Calculated properties

| Compound | Symmetry | Method | Bulk modulus [GPa] |
|---|---|---|---|
| ordered Si0.5Ge0.4Sn0.1 | Imm2 | PET-OMAD-S (machine-learned potential) | 72 |
| MnSiSb2 | P3m1 | PET-OMat-S (machine-learned potential) | 35 |